Task: estimate the PBE result for GaNb5Zr2 (#123).
Answer: compression modulus 138 GPa